Simulation summary

Formula  System  Theory  Remark  Result
one Sr atom on free-standing monolayer 1H-MoS2 with O in place of both S atoms of one column  where it lands  r²SCAN+rVV10  this method missed its lab check  distance from the sheet's mid-plane 3.18 Å
isolated Cs atom on free-standing monolayer h-BN with a four-atom hole (one N and its 3 neighbours) passivated by one H on each of its 6 rim atoms  at the saddle point for penetration through the sheet  r²SCAN+rVV10  -  distance from the sheet's mid-plane 0.60 Å; Bader charge of Cs 0.38 e; Hirshfeld moment of Cs 0.46 μB; net spin moment 1 μB; shortest Cs-H distance 2.55 Å; shortest Cs-N distance 2.89 Å
one O atom on suspended graphene with a hexavacancy whose 6 rim carbons are each passivated by one F  at the transition state for permeation  r²SCAN+rVV10  -  distance from the sheet's mid-plane 0.82 Å; Bader charge of O -1.16 e; magnetic moment in the PAW sphere of O 0.00 μB; shortest distance from the guest O to the sheet's C 1.23 Å; largest displacement of an atom of the sheet 0.96 Å; deformation energy of the sheet 4.46 eV
one F atom on free-standing graphene with a four-atom hole (one C and its three neighbours) whose 6 rim atoms each carry one H  landing-site geometry  r²SCAN+rVV10  -  distance from the sheet's mid-plane 1.06 Å; Bader charge of F -0.64 e; magnetic moment in the PAW sphere of F 0.00 μB; shortest distance from the guest F to the sheet's C 1.45 Å; largest displacement of an atom of the sheet 1.60 Å; net spin moment 1 μB